First-principles data

When the (Ca_Hf–N_O) defect complex in monoclinic HfO2 (P2_1/c) (charge +1, spin 1, on the O site with 3 Hf at a mean 2.08 Å, about C1 symmetry, nucleus: Hf with 6 O at 2.04 to 2.20 Å and 1 N at 2.30 Å, 2.3 Å from the atom with the most spin) is calculated with DD-PBE0 on HSE06 geometries, the net unpaired spin inside the atomic Voronoi polyhedron is 0.017 electrons.